First-principles data

We ran r2SCAN on Be2Zn3S2Se3 [R3m] and found that its me* is 0.20 m0. We ran r2SCAN+D3(BJ) on magnesium gallium selenide [No. 111] and found that its me* is 0.18 m0. When MgLu2O4 [Imma] is calculated with HSE06, the me* is 0.38 m0. We ran MS2 on LiGeP [No. 156] and found that its me* is 0.42 m0. We ran HSE06 on Pd3Nb2O8 [P-1] (remark: doubtful) and found that its me* is 1.80 m0. We ran rMS-RPBEl on RbSnAs [R3m] and found that its me* is 0.09 m0. We ran r2SCAN on Sr2CdS3 (strontium cadmium sulfide) [No. 71] and found that its me* is 0.29 m0. We ran r2SCAN on Sc4SeS5 [No. 6] (remark: doubtful) and found that its me* is 0.90 m0. When Na2TlAsSe4 [No. 121] is calculated with PBEsol, the me* is 0.87 m0. We ran r2SCAN on Li2AgSbS4 [I-42m] and found that its me* is 0.32 m0. We ran HISS on Mg2ZnCdSe4 (magnesium zinc cadmium selenide) [No. 8] and found that its me* is 0.18 m0. When Ca4TiSiO8 [No. 65] is calculated with PBEsol+U (remark: doubtful), the me* is 1.15 m0. We ran vdW-DF-cx on KHfO3 (potassium hafnium oxide) [No. 12] (remark: doubtful) and found that its me* is 2.28 m0. We ran HSE06 on Bi2Sc2STe5 [No. 160] and found that its me* is 0.54 m0. When Ba3SrZn2P2Sb2 [No. 6] is calculated with r2SCAN+SOC, the me* is 0.58 m0. We ran r2SCAN on BaSrCrTaO6 [No. 216] (remark: not the ground state) and found that its me* is 0.59 m0. When Li2SiSe3 [No. 44] is calculated with LDA, the me* is 0.39 m0. When Sc2Se2Te [Immm] is calculated with r2SCAN, the me* is 0.59 m0. When CdZn3SSe3 [No. 8] is calculated with GLLB-SC, the me* is 0.12 m0. We ran PBEsol on Rb2CdF2Cl2 [I4/mmm] and found that its me* is 0.46 m0. When LaGaOSeS [No. 11] is calculated with PBEsol, the me* is 0.69 m0. When RbRhTe2 (rubidium rhodium telluride) [No. 166] is calculated with r2SCAN (remark: doubtful: two programs disagree under PBEsol), the me* is 0.23 m0. When RbMgP (rubidium magnesium phosphide) [No. 129] is calculated with LDA, the me* is 0.16 m0. We ran r2SCAN+SOC on NaGaIn2I6 (sodium gallium indium iodide) [No. 148] and found that its me* is 2.47 m0.